| Formula | System | Theory | Remark | Result |
|---|---|---|---|---|
| bare (0001) face of ruthenium | bis(ethylcyclopentadienyl)ruthenium adsorbed on a full inhibitor layer of chlorotrimethylsilane (bound by SiMe3Cl → SiC3H8Cl* + ½ H2; 2.5 per nm²), less one molecule per cell,, 1.57 nm² surface unit cell | r2SCAN+rVV10 | a better pose may have been missed; the inhibitors move aside, over an unknown barrier | shortest C–Ru distance between the molecule and the surface (C in the molecule, Ru in the surface) 2.40 Å; interatomic distance of the closest molecule–surface ruthenium–ruthenium pair 2.58 Å; Δz of the precursor's Ru from the undisturbed layer's top heavy atom, positive above it -2.3 Å; net QTAIM (Bader) charge of the adsorbed species -0.09 e |
| (101)-oriented α-cristobalite SiO2 capped with 4.9 OCH3 per nm² of surface | reaction MoCl5 → MoCl4* + Cl* (opening one of the surface's Si-O bonds), 1.63 nm² surface unit cell | r2SCAN+rVV10 | - | transition-state Bader charge of the reacting Si atom 3.27 e; transition-state Bader charge of the reacting O atom -1.43 e; transition-state Bader charge of the reacting Mo atom 2.20 e; transition-state Bader charge of the reacting Cl atom -0.69 e |
| unpassivated a-HfO2 slab without adsorbates | HfCl4 adsorbed on a full inhibitor layer of aniline (bound by aniline → C6H6N* + H*; 1.7 per nm²), less one molecule per cell,, lateral cell area 1.19 nm², under 10 Pa of gas | transition-state theory on r2SCAN+rVV10 | not checked against measurements; one patch of a glass that a learned potential made; the reference layer relaxed to a lower form; with estimated vibrations | log10 θ_mol,eq (fractional, non-reactive) at 250 °C 0.0 |
| disordered RuO2 layer on Ru(0001), with 3.8 OH per nm² (a model of ruthenium's native oxide) | reaction HfCl4 → HfCl3* + Cl* at a full inhibitor layer of pyridine (bound by pyridine → pyridine*; 1.9 per nm²), 1.57 nm² cell | r2SCAN+rVV10 | not checked against measurements; one patch of a glass that a learned potential made; the reference layer relaxed to a lower form | ΔE, separated reactants → adsorbed products -3.13 eV |
| TiC(100) (clean surface) | reaction Ru(tmm)(CO)3 → Ru(tmm)(CO)2* + CO* (Ru(tmm)(CO)3 = tricarbonyl(trimethylenemethane)ruthenium) at a full inhibitor layer of butanethiol (bound by BuSH → C4H9S* + H*; 2.5 per nm²), 1.21 nm² surface unit cell | r2SCAN+rVV10 | an unconfirmed saddle | d_TS(Ru–C), reacting atoms 3.05 Å; d_TS(C–Ti), reacting atoms 2.68 Å |
| amorphous Ta2O5 at 4.7 OH·nm⁻² bearing the O-MoH(C5H5)2* species left when Cp2MoH2 reacts with O-H* and gives off H2 | reaction MoH(C5H5)2* + H2 → MoH2(C5H5)* + CpH, lateral cell area 1.27 nm², under 10 Pa of gas | transition-state theory on HSE06-D3(BJ)//r2SCAN+rVV10 | not checked against measurements; one patch of a glass that a learned potential made; the precursor's own reaction is doubtful; the slab has a lower form | log10 of the rate constant from the adsorbed state in s⁻¹ at 250 °C -9.3 |
| bare (110) face of molybdenum | reaction [C3H4F3S]* + MoCl5 → Cl* + [C3H4F3S]MoCl4 at a full inhibitor layer of CF3C2H4SH (bound by CF3C2H4SH → C3H4SF3* + ½ H2; 5.9 per nm²), lateral cell area 1.54 nm², under 10 Pa of gas | transition-state theory on optB88-vdW//r2SCAN+rVV10 | not checked against measurements; a structure isn't fully relaxed; from a constrained structure, not a true saddle; the top may be a constrained point on the way into the layer; with estimated vibrations | E_a(from adsorbed state, 400 °C) in the Arrhenius rate law 5.54 eV; log10 of the rate constant from the adsorbed state in s⁻¹ at 400 °C -29.1; log10 γ (γ = reaction probability per collision) at 400 °C -42.8 |
| bare Ge(100), with buckled dimers (p(2×2)) versus amorphous SiO2 with 4.1 OH per nm² | initial uptake of SiHCl3 with no inhibitor, precursor at 10 Pa | transition-state theory on optB88-vdW//r2SCAN+rVV10 (no better than guessing on published processes) | r2SCAN+rVV10 missed its lab check on sticking probabilities; first steps on ideal surfaces, not a film's selectivity; one patch of a glass that a learned potential made; the limits are for a further step that takes 1 s or no time; the slab has a lower form; this approach missed its lab check on selectivity; uptake on SiO2 may be too low | lower limit on log10 of the uptake rate on the bare Ge surface normalized to that on SiO2 at 500 °C -0.3 |
| bare (111) face of platinum | reaction [C2H3O2]* + Hf(NMe2)4 → NMe2* + [C2H3O2]Hf(NMe2)3* (Hf(NMe2)4 = tetrakis(dimethylamido)hafnium) at a full inhibitor layer of acetic acid (bound by AcOH → C2H3O2* + ½ H2; 7.2 per nm²), lateral cell area 1.67 nm², under 10 Pa of gas | transition-state theory on r2SCAN+rVV10 | not checked against measurements; a structure isn't fully relaxed; from a constrained structure, not a true saddle; the final products' energy is unknown; with estimated vibrations | log₁₀ of the net reaction rate per surface site (s⁻¹) at 150 °C, side reactions ignored -37.6; log₁₀ of the net reaction rate per surface site (s⁻¹) at 250 °C, side reactions ignored -31.6; log₁₀ of the net reaction rate per surface site (s⁻¹) at 350 °C, side reactions ignored -27.5 |
| bare Cu(111) | reaction Hf(NMe2)4 → Hf(NMe2)3* + NMe2* (Hf(NMe2)4 = tetrakis(dimethylamido)hafnium) at a full inhibitor layer of isopropanol (bound by iPrOH → C3H7O* + ½ H2; 3.4 per nm²), less one molecule per cell,, 1.48 nm² cell | r2SCAN+rVV10 | an unconfirmed saddle; the inhibitors move aside, over an unknown barrier | transition-state Bader charge of the reacting Hf atom 2.28 e; transition-state Bader charge of the reacting N atom -1.14 e |
| amorphous MoO3 slab with a surface OH density of 4.1 per nm², modeling the native oxide on molybdenum | H2 adsorbed on a full inhibitor layer of butylphosphonic acid (bound by BuPO3H2 + OH* → PC4H10O3* + H2O; 3.4 per nm²), lateral cell area 1.46 nm², under 10 Pa of gas | transition-state theory on HSE06-D3(BJ)//r2SCAN+rVV10 | r2SCAN+rVV10 missed its lab check on layers' densities and losses; one patch of a glass that a learned potential made; the reference surface relaxed to a lower form | log10 θ_mol,eq (fractional, non-reactive) at 250 °C -7.5 |
| bare (110) face of tungsten | reaction Hf(OiPr)4 → Hf(OiPr)3* + OiPr* (Hf(OiPr)4 = tetraisopropoxohafnium) at a full inhibitor layer of aniline (bound by aniline → C6H6N* + ½ H2; 2.7 per nm²), 1.48 nm² surface unit cell | r2SCAN+rVV10 | - | transition-state Bader charge of the reacting Hf atom 2.60 e; transition-state Bader charge of the reacting O atom -1.21 e |